Simulation summary

Crystal & Space group & Case & Method & Remark & Result \\
\hline
L12 AgPt3 & - & J ⟂ [10-1] within the (111) surface plane, single crystal, Fuchs-Sondheimer-type diffuse surfaces with p = 0 & r²SCAN + a Boltzmann size-effect model & not checked against measurements; its bulk resistivity comes from a calculation that missed its lab check & square-wire resistivity at 295 K and 5 nm linewidth 24.8 micro-ohm cm; square-wire resistivity at 295 K and 10 nm linewidth 17.1 micro-ohm cm; square-wire resistivity at 295 K and 20 nm linewidth 13.0 micro-ohm cm \\
D022 HfGa3 & I4/mmm & (111) top surface, current along [1-10], single crystal with fully diffuse surfaces & r²SCAN + a Boltzmann size-effect model & not checked against measurements; its bulk resistivity comes from a calculation that missed its lab check & square-wire resistivity at 295 K and 5 nm linewidth 28.6 micro-ohm cm; square-wire resistivity at 295 K and 10 nm linewidth 20.0 micro-ohm cm; square-wire resistivity at 295 K and 20 nm linewidth 15.5 micro-ohm cm \\
C49 HfSi2 & Cmcm & averaged over orientations, single crystal with fully diffuse surfaces & RPBE + a Boltzmann size-effect model & not checked against measurements; its bulk resistivity comes from a calculation that missed its lab check & square-wire resistivity at 295 K and 5 nm linewidth 75.5 micro-ohm cm; square-wire resistivity at 295 K and 10 nm linewidth 49.1 micro-ohm cm; square-wire resistivity at 295 K and 20 nm linewidth 35.7 micro-ohm cm; square-wire resistivity at 295 K and 50 nm linewidth 27.8 micro-ohm cm \\
rocksalt TiC & Fm-3m & J ⟂ [10-1] within the (111) surface plane, single crystal, Fuchs-Sondheimer-type diffuse surfaces with p = 0 & r²SCAN + a Boltzmann size-effect model & not checked against measurements; its bulk resistivity comes from a calculation that missed its lab check & square-wire resistivity at 295 K and 5 nm linewidth 60.9 micro-ohm cm; square-wire resistivity at 295 K and 10 nm linewidth 35.9 micro-ohm cm; square-wire resistivity at 295 K and 20 nm linewidth 23.4 micro-ohm cm \\
hafnium lead carbide Hf2PbC & P63/mmc & J ∥ [-12-10] on (10-10), single crystal, Fuchs-Sondheimer-type diffuse surfaces with p = 0 & r²SCAN + a Boltzmann size-effect model & not checked against measurements; its bulk resistivity comes from a calculation that missed its lab check & square-wire resistivity at 295 K and 5 nm linewidth 27.0 micro-ohm cm; square-wire resistivity at 295 K and 10 nm linewidth 19.6 micro-ohm cm; square-wire resistivity at 295 K and 20 nm linewidth 15.8 micro-ohm cm \\
PtIn2 & Fm-3m & (001) top surface, current along [110], single crystal with fully diffuse surfaces & r²SCAN + a Boltzmann size-effect model & not checked against measurements; its bulk resistivity comes from a calculation that missed its lab check & square-wire resistivity at 295 K and 5 nm linewidth 26.0 micro-ohm cm; square-wire resistivity at 295 K and 10 nm linewidth 15.6 micro-ohm cm; square-wire resistivity at 295 K and 20 nm linewidth 10.4 micro-ohm cm \\
AlB2-type NbB2 & P6/mmm & (0001) top surface, current along [11-20], single crystal with fully diffuse surfaces & r²SCAN + a Boltzmann size-effect model & not checked against measurements; its bulk resistivity comes from a calculation that missed its lab check & square-wire resistivity at 295 K and 5 nm linewidth 21.8 micro-ohm cm; square-wire resistivity at 295 K and 10 nm linewidth 15.7 micro-ohm cm; square-wire resistivity at 295 K and 20 nm linewidth 12.6 micro-ohm cm \\
B19 IrW & - & J ∥ [100] on (011), single crystal, Fuchs-Sondheimer-type diffuse surfaces with p = 0 & r²SCAN + a Boltzmann size-effect model & not checked against measurements; its bulk resistivity comes from a calculation that missed its lab check & square-wire resistivity at 295 K and 5 nm linewidth 23.9 micro-ohm cm; square-wire resistivity at 295 K and 10 nm linewidth 18.2 micro-ohm cm; square-wire resistivity at 295 K and 20 nm linewidth 15.0 micro-ohm cm \\
intermetallic LiRhAl2 & Fm-3m & no grain boundaries, completely diffuse surface scattering, orientation average & r²SCAN+SOC + a Boltzmann size-effect model & not checked against measurements; its bulk resistivity comes from a calculation that missed its lab check & square-wire resistivity at 295 K and 5 nm linewidth 25.1 micro-ohm cm; square-wire resistivity at 295 K and 10 nm linewidth 16.8 micro-ohm cm; square-wire resistivity at 295 K and 20 nm linewidth 12.6 micro-ohm cm; square-wire resistivity at 295 K and 50 nm linewidth 10.2 micro-ohm cm \\
LiRuIn2 & Fm-3m & averaged over orientations, single crystal with fully diffuse surfaces & PBEsol + a Boltzmann size-effect model & not checked against measurements; its bulk resistivity comes from a calculation that missed its lab check & square-wire resistivity at 295 K and 5 nm linewidth 29.2 micro-ohm cm; square-wire resistivity at 295 K and 10 nm linewidth 19.5 micro-ohm cm; square-wire resistivity at 295 K and 20 nm linewidth 14.7 micro-ohm cm; square-wire resistivity at 295 K and 50 nm linewidth 11.8 micro-ohm cm \\
L12 LaSn3 & Pm-3m & (111) top surface, current along [10-1], single crystal with fully diffuse surfaces & r²SCAN + a Boltzmann size-effect model & not checked against measurements; its bulk resistivity comes from a calculation that missed its lab check; the lattice has imaginary phonons at 295 K in one or more functionals & square-wire resistivity at 295 K and 5 nm linewidth 44.4 micro-ohm cm; square-wire resistivity at 295 K and 10 nm linewidth 35.4 micro-ohm cm; square-wire resistivity at 295 K and 20 nm linewidth 30.9 micro-ohm cm \\
lutetium rhodium boride LuRh3B2 & P6/mmm & J ⟂ [-12-10] within the (10-11) surface plane, single crystal, Fuchs-Sondheimer-type diffuse surfaces with p = 0 & r²SCAN + a Boltzmann size-effect model & not checked against measurements; its bulk resistivity comes from a calculation that missed its lab check & square-wire resistivity at 295 K and 5 nm linewidth 128 micro-ohm cm; square-wire resistivity at 295 K and 10 nm linewidth 95.9 micro-ohm cm; square-wire resistivity at 295 K and 20 nm linewidth 80.3 micro-ohm cm \\
ZrP & Fm-3m & (001) top surface, current in that plane and perpendicular to [110], single crystal with fully diffuse surfaces & r²SCAN + a Boltzmann size-effect model & not checked against measurements; its bulk resistivity comes from a calculation that missed its lab check & square-wire resistivity at 295 K and 5 nm linewidth 46.8 micro-ohm cm; square-wire resistivity at 295 K and 10 nm linewidth 36.6 micro-ohm cm; square-wire resistivity at 295 K and 20 nm linewidth 31.9 micro-ohm cm \\
intermetallic PdCd & P4/mmm & J ∥ [010] on (100), single crystal, Fuchs-Sondheimer-type diffuse surfaces with p = 0 & r²SCAN + a Boltzmann size-effect model & not checked against measurements; its bulk resistivity comes from a calculation that missed its lab check & square-wire resistivity at 295 K and 5 nm linewidth 45.9 micro-ohm cm; square-wire resistivity at 295 K and 10 nm linewidth 25.4 micro-ohm cm; square-wire resistivity at 295 K and 20 nm linewidth 14.8 micro-ohm cm \\
Ti3SiC2 & P63/mmc & no grain boundaries, completely diffuse surface scattering, orientation average & RPBE + a Boltzmann size-effect model & not checked against measurements; its bulk resistivity comes from a calculation that missed its lab check & square-wire resistivity at 295 K and 5 nm linewidth 51.4 micro-ohm cm; square-wire resistivity at 295 K and 10 nm linewidth 35.0 micro-ohm cm; square-wire resistivity at 295 K and 20 nm linewidth 26.8 micro-ohm cm; square-wire resistivity at 295 K and 50 nm linewidth 22.1 micro-ohm cm \\
ε1-Cu3Ge & Pmmn & (011)-oriented top face, current lying in the (011) plane and normal to [100], single-crystalline, specularity p = 0, a axis shorter than b & r²SCAN + a Boltzmann size-effect model & not checked against measurements; its bulk resistivity comes from a calculation that missed its lab check & square-wire resistivity at 295 K and 5 nm linewidth 26.6 micro-ohm cm; square-wire resistivity at 295 K and 10 nm linewidth 17.4 micro-ohm cm; square-wire resistivity at 295 K and 20 nm linewidth 12.7 micro-ohm cm \\
intermetallic ScNi & Pm-3m & no grain boundaries, completely diffuse surface scattering, orientation average & r²SCAN + a Boltzmann size-effect model & not checked against measurements; its bulk resistivity comes from a calculation that missed its lab check & square-wire resistivity at 295 K and 5 nm linewidth 23.1 micro-ohm cm; square-wire resistivity at 295 K and 10 nm linewidth 15.4 micro-ohm cm; square-wire resistivity at 295 K and 20 nm linewidth 11.6 micro-ohm cm; square-wire resistivity at 295 K and 50 nm linewidth 9.52 micro-ohm cm \\
ruthenium boride Ru2B3 & P63/mmc & J ∥ [-12-10] on (10-11), single crystal, Fuchs-Sondheimer-type diffuse surfaces with p = 0 & r²SCAN + a Boltzmann size-effect model & not checked against measurements; its bulk resistivity comes from a calculation that missed its lab check & square-wire resistivity at 295 K and 5 nm linewidth 18.1 micro-ohm cm; square-wire resistivity at 295 K and 10 nm linewidth 11.5 micro-ohm cm; square-wire resistivity at 295 K and 20 nm linewidth 8.01 micro-ohm cm \\
α-WSi2 & - & J ∥ [1-10] on (111), single crystal, Fuchs-Sondheimer-type diffuse surfaces with p = 0 & r²SCAN + a Boltzmann size-effect model & not checked against measurements; its bulk resistivity comes from a calculation that missed its lab check & square-wire resistivity at 295 K and 5 nm linewidth 70.5 micro-ohm cm; square-wire resistivity at 295 K and 10 nm linewidth 43.6 micro-ohm cm; square-wire resistivity at 295 K and 20 nm linewidth 29.1 micro-ohm cm \\
YRh2Si2 & I4/mmm & (100) top surface, current along [010], single crystal with fully diffuse surfaces & r²SCAN + a Boltzmann size-effect model & not checked against measurements; its bulk resistivity comes from a calculation that missed its lab check & square-wire resistivity at 295 K and 5 nm linewidth 70.5 micro-ohm cm; square-wire resistivity at 295 K and 10 nm linewidth 48.4 micro-ohm cm; square-wire resistivity at 295 K and 20 nm linewidth 36.7 micro-ohm cm \\
intermetallic ZrNi2Al5 & I4/mmm & J ⟂ [1-10] within the (111) surface plane, single crystal, Fuchs-Sondheimer-type diffuse surfaces with p = 0 & r²SCAN + a Boltzmann size-effect model & not checked against measurements; its bulk resistivity comes from a calculation that missed its lab check & square-wire resistivity at 295 K and 5 nm linewidth 113 micro-ohm cm; square-wire resistivity at 295 K and 10 nm linewidth 69.7 micro-ohm cm; square-wire resistivity at 295 K and 20 nm linewidth 47.4 micro-ohm cm \\
MnP-type PdSi & Pnma & J ∥ [010] on (101), single crystal, Fuchs-Sondheimer-type diffuse surfaces with p = 0 & r²SCAN + a Boltzmann size-effect model & not checked against measurements; its bulk resistivity comes from a calculation that missed its lab check & square-wire resistivity at 295 K and 5 nm linewidth 47.9 micro-ohm cm; square-wire resistivity at 295 K and 10 nm linewidth 32.2 micro-ohm cm; square-wire resistivity at 295 K and 20 nm linewidth 24.2 micro-ohm cm \\
intermetallic LiRhGa2 & Fm-3m & no grain boundaries, completely diffuse surface scattering, orientation average & r²SCAN + a Boltzmann size-effect model & not checked against measurements; its bulk resistivity comes from a calculation that missed its lab check & square-wire resistivity at 295 K and 5 nm linewidth 32.1 micro-ohm cm; square-wire resistivity at 295 K and 10 nm linewidth 24.0 micro-ohm cm; square-wire resistivity at 295 K and 20 nm linewidth 20.1 micro-ohm cm; square-wire resistivity at 295 K and 50 nm linewidth 17.9 micro-ohm cm \\
L21 InCu2Sc & - & no grain boundaries, completely diffuse surface scattering, orientation average & r²SCAN + a Boltzmann size-effect model & not checked against measurements; its bulk resistivity comes from a calculation that missed its lab check & square-wire resistivity at 295 K and 5 nm linewidth 41.6 micro-ohm cm; square-wire resistivity at 295 K and 10 nm linewidth 27.6 micro-ohm cm; square-wire resistivity at 295 K and 20 nm linewidth 20.5 micro-ohm cm; square-wire resistivity at 295 K and 50 nm linewidth 16.4 micro-ohm cm \\